Simulation summary

At the PBEsol level, a neutral nickel interstitial (Ni_{i}) in NiCr2S4 (Fd-3m, #227) (simulation box of 28 atoms) (remark: doubtful) shows a largest shift of a host atom of 0.372 Å.
At the r2SCAN level, a neutral tantalum interstitial (Ta_{i}) in Ca3TaN3 (Cmcm, #63) (simulation box of 28 atoms) shows a largest shift of a host atom of 0.328 Å.
At the r2SCAN level, a neutral hydrogen interstitial defect (H_{i}) in In2GaP3 (P-4m2, #115) (simulation box of 24 atoms) shows a largest shift of a host atom of 1.176 Å.
According to r2SCAN, a neutral carbon interstitial defect (C_{i}) in La2YSb2 (P4/mbm, #127) (simulation box of 30 atoms) has a largest shift of a host atom of 0.372 Å.
At the r2SCAN level, a neutral boron interstitial defect (B_{i}) in CoAl3 (Cmcm, #63) (simulation box of 24 atoms) shows a largest shift of a host atom of 0.291 Å.
At the r2SCAN level, a neutral vacant oxygen site (Va_{O}) in Mg3Al2Si3O12 (Ia-3d, #230) (simulation box of 80 atoms) shows a largest shift of a host atom of 0.219 Å.
At the HSE06 level, a neutral vacant oxygen site (Va_{O}) in Ba2CdTeO6 (R-3, #148) (simulation box of 30 atoms) shows a largest shift of a host atom of 0.275 Å.
At the r2SCAN level, a neutral Ne interstitial in La2HfZrPt2 (C2/c) (24-atom cell) shows a largest shift of a host atom of 0.227 Å.
According to r2SCAN, a neutral nitrogen interstitial defect (N_{i}) in Sc2Cu2Bi (P4/mbm, #127) (simulation box of 30 atoms) has a largest shift of a host atom of 0.131 Å.
According to r2SCAN+D3(BJ), a neutral Li interstitial in Hf2SeTe3 (P-3m1) (36-atom cell) has a largest shift of a host atom of 0.069 Å.
According to r2SCAN, a neutral vacant hafnium site (Va_{Hf}) (site 1 of 2) in Hf3ZrO8 (I-42m, #121) (simulation box of 24 atoms) has a largest shift of a host atom of 0.232 Å.
According to r2SCAN, a neutral vacant fluorine site (Va_{F}) in CaMnF6 (P312, #149) (simulation box of 24 atoms) has a largest shift of a host atom of 0.659 Å.
At the r2SCAN level, a neutral hydrogen interstitial defect (H_{i}) in Mg8AuAl2 (Immm, #71) (simulation box of 44 atoms) shows a largest shift of a host atom of 1.431 Å.
According to r2SCAN, a neutral lithium interstitial defect (Li_{i}) in SnGeSiO6 (P312, #149) (simulation box of 27 atoms) has a largest shift of a host atom of 0.127 Å.
At the r2SCAN level, a neutral hydrogen interstitial defect (H_{i}) in Ti4MoC4N (R-3m, #166) (simulation box of 40 atoms) shows a largest shift of a host atom of 0.145 Å.
At the HSE06 level, a neutral oxygen interstitial defect (O_{i}) in Ga3AlN4 (Fmm2, #42) (simulation box of 32 atoms) shows a largest shift of a host atom of 0.530 Å.
At the rVV10 level, a neutral hydrogen interstitial defect (H_{i}) in RuPb3O6 (Cmc2_1, #36) (simulation box of 40 atoms) shows a largest shift of a host atom of 0.641 Å.
At the r2SCAN level, a neutral lead interstitial (Pb_{i}) in Pb7S5Se2 (P-1, #2) (simulation box of 28 atoms) shows a largest shift of a host atom of 1.460 Å.
At the r2SCAN level, a neutral carbon interstitial defect (C_{i}) in IrRh5S8 (I-4m2, #119) (simulation box of 28 atoms) shows a largest shift of a host atom of 0.434 Å.
According to r2SCAN, a neutral hydrogen interstitial defect (H_{i}) in Zn3Sn2O7 (Cmc2_1, #36) (simulation box of 48 atoms) has a largest shift of a host atom of 0.359 Å.
According to r2SCAN, a neutral oxygen interstitial defect (O_{i}) in HfTa5Mo6 (Immm, #71) (simulation box of 24 atoms) has a largest shift of a host atom of 0.308 Å.
According to r2SCAN, a neutral hydrogen interstitial defect (H_{i}) in ReSSe (I-4m2, #119) (simulation box of 24 atoms) has a largest shift of a host atom of 0.138 Å.
At the HSE06 level, a neutral oxygen interstitial (O_{i}) in La3SbO7 (Cmcm, #63) (simulation box of 44 atoms) shows a largest shift of a host atom of 0.745 Å.
According to PBEsol, a neutral sulfur interstitial (S_{i}) in CaGaAlS4 (Cmcm, #63) (simulation box of 56 atoms) has a largest shift of a host atom of 0.927 Å.
At the HSE06 level, a neutral vacant oxygen site (Va_{O}) in Ba2BiNbO6 (R-3, #148) (simulation box of 30 atoms) shows a largest shift of a host atom of 0.665 Å.
At the r2SCAN level, a neutral copper interstitial defect (Cu_{i}) in Cs2Pt2NiSe4 (Fmmm, #69) (simulation box of 36 atoms) shows a largest shift of a host atom of 0.173 Å.
At the HSE06 level, a neutral vacant sulfur site (Va_{S}) (site 2 of 3) in Ba2HgS3 (Pnma, #62) (simulation box of 48 atoms) shows a largest shift of a host atom of 0.849 Å.
At the r2SCAN level, a neutral nitrogen interstitial defect (N_{i}) in Sr8PtBi5 (I-4, #82) (simulation box of 28 atoms) shows a largest shift of a host atom of 1.450 Å.
At the r2SCAN level, a neutral Hf vacancy (site 3 of 3) in Hf10Ga6C (P-31m) (34-atom cell) shows a largest shift of a host atom of 0.289 Å.
At the r2SCAN level, a neutral Ga interstitial in Mg14GaSn (P4/mmm) (32-atom cell) shows a largest shift of a host atom of 1.188 Å.
According to r2SCAN, a neutral oxygen interstitial (O_{i}) in Cd2SnSi2O8 (C2/m, #12) (simulation box of 26 atoms) has a largest shift of a host atom of 1.793 Å.
According to r2SCAN, a neutral boron interstitial defect (B_{i}) in Mg3Ir2RhIn3 (P-62m, #189) (simulation box of 27 atoms) has a largest shift of a host atom of 0.338 Å.